Computed values

A surface Si atom (bonded to Si, and to 3 O of the adsorbate; 2.8 Å below the adsorbate-free surface's top heavy atom) beside reacted RuO4 (split into HORu (with H from the slab, on C) and 3 × O (on Si)) on Si(111), with one CH3 on each top Si atom (coverage 0.87 per nm²) was studied in PBEsol ΔSCF on r²SCAN+rVV10 geometries (remark: its lab check passed, but had no case like this; other products may be lower), where its core-level Si 2p3/2 binding energy (from the vacuum level of the adsorbate-free surface, calibrated to one measured line) equals 105.02 eV and its core-level Si 2p3/2 binding-energy shift (relative to the substrate's own line) equals 1.82 eV. Within r²SCAN ΔSCF on r²SCAN+rVV10 geometries, a surface Si atom (bonded to 2 Si and 4 Ti, and to Si of the adsorbate; 0.1 Å above the adsorbate-free surface's top heavy atom; one of 2 alike) beside intact adsorbed SiF2 on bare C54-TiSi2(001) (coverage 0.64 per nm²) (remark: its lab check passed, but had no case like this; the thin slab distorts; the surface is metastable, as it has a lower form; a bond of the surface opens) is found to have a core-level Si 2p3/2 binding energy (from the Fermi level, calibrated to one measured line) of 99.04 eV, a core-level Si 2p3/2 binding-energy shift (relative to the substrate's own line) of 0.07 eV, an initial-state part of the Si 2p3/2 shift (relative to the substrate's own line) of 0.09 eV and a final-state (screening) part of the Si 2p3/2 shift (relative to the substrate's own line) of -0.02 eV. A Si atom (bonded to N and 3 C) of intact adsorbed SiMe3(NMe2) on bare Cu$_{2}$O (111) substrate (coverage 0.81 per nm²) was studied in PBEsol ΔSCF on r²SCAN+rVV10 geometries (remark: its lab check passed, but had no case like this; another termination may be more stable; the surface is metastable, as it has a lower form), where its core-level Si 2p3/2 binding energy (from the vacuum level of the adsorbate-free surface, calibrated to one measured line) equals 106.26 eV. Within PBEsol ΔSCF on r²SCAN+rVV10 geometries, a surface Si atom (bonded to 3 O, and to O of the adsorbate; 0.5 Å below the adsorbate-free surface's top heavy atom) beside reacted acetic acid (turned into C2H5O2 (with H from the slab, on Si)) on α-cristobalite SiO$_{2}$(101), 4.9 Si-H nm⁻² (coverage 0.61 per nm²) (remark: its lab check passed, but had no case like this; other products may be lower) is found to have a core-level Si 2p3/2 binding energy (from the vacuum level of the adsorbate-free surface, calibrated to one measured line) of 107.94 eV and a core-level Si 2p3/2 binding-energy shift (relative to the substrate's own line) of -0.19 eV. A Si atom (bonded to N and 3 C; one of 2 alike) of intact adsorbed SiMe3(NHSiMe3) on fluorinated monoclinic HfO2(001), with 7.6 bridging F per nm² (coverage 0.95 per nm²) was studied in HSE06 ΔSCF on r²SCAN+rVV10 geometries (remark: its lab check passed, but had no case like this; one of several forms of this termination; the surface is metastable, as it has a lower form), where its core-level Si 2p3/2 binding energy (from the vacuum level of the adsorbate-free surface, calibrated to one measured line) equals 106.02 eV. A surface Si atom (bonded to Si and 2 Ge, and to Cl of the adsorbate; 0.7 Å below the adsorbate-free surface's top heavy atom) beside intact adsorbed SiMe3Cl on adsorbate-free (100) surface of Si$_{0.5}$Ge$_{0.5}$ with p(2×2)-ordered tilted dimers (coverage 0.82 per nm²) was studied in PBEsol ΔSCF on r²SCAN+rVV10 geometries (remark: its lab check passed, but had no case like this; one random arrangement of the alloy; at best metastable, as a reacted form is lower), where its core-level Si 2p3/2 binding energy (from the vacuum level of the adsorbate-free surface, calibrated to one measured line) equals 104.91 eV and its core-level Si 2p3/2 binding-energy shift (relative to the substrate's own line) equals 0.62 eV. Within RPBE ΔSCF on r²SCAN+rVV10 geometries, a Si atom (in SiH3; bonded to 3 H, and to 3 W of the surface) of the adsorbed product of the step SiH3(NiPr2) → SiH3* + NiPr2* on O-covered W(110) (0.50 ML, threefold sites, 2×1) (coverage 0.88 per nm²) (remark: its lab check passed, but had no case like this; the product may have lower forms) is found to have a core-level Si 2p3/2 binding energy (from the Fermi level, calibrated to one measured line) of 99.50 eV. Within RPBE ΔSCF on r²SCAN+rVV10 geometries, a Si atom (bonded to 3 H, and to 2 Ti of the surface) of intact adsorbed SiH3 on bare TiN (100) substrate (coverage 0.86 per nm²) (remark: its lab check passed, but had no case like this) is found to have a core-level Si 2p3/2 binding energy (from the Fermi level, calibrated to one measured line) of 99.81 eV.